Simulation summary

Q: What does r2SCAN, from the optical spectrum give for NaCaCu2O4 (sodium calcium copper oxide) [I4/mmm]?
A: The Drude plasma energy ħω_p is 4.03 eV.

Q: What does r2SCAN, from the optical spectrum give for SrY3Te4 (strontium yttrium telluride) [Pm-3m]?
A: The Drude plasma energy ħω_p is 4.86 eV.

Task: estimate the r2SCAN, from the optical spectrum result for MgAl3Si4 [Im-3m].
Answer: Drude plasma energy ħω_p 12.45 eV

Q: What does r2SCAN, from the optical spectrum give for TiW2Os intermetallic [F-43m]?
A: The Drude plasma energy ħω_p is 3.39 eV.

Q: What does r2SCAN+rVV10, from the optical spectrum give for Y5GeTe4 [I4/m]?
A: The Drude plasma energy ħω_p is 4.13 eV.

Task: estimate the r2SCAN+rVV10, from the optical spectrum result for K2Cu3Se3 (potassium copper selenide) [C2/m].
Answer: Drude plasma energy ħω_p 1.70 eV

Task: estimate the r2SCAN+rVV10, from the optical spectrum result for Sc3Se4 (scandium selenide) [Cmmm].
Answer: Drude plasma energy ħω_p 3.47 eV

Q: What does r2SCAN+rVV10, from the optical spectrum give for LiCuMo2N4 [R3m]?
A: The Drude plasma energy ħω_p is 2.93 eV.